Q: What does DFT-PBE give for HfZr2Al in Fm-3m?
A: The calculated band gap is 0.00 eV.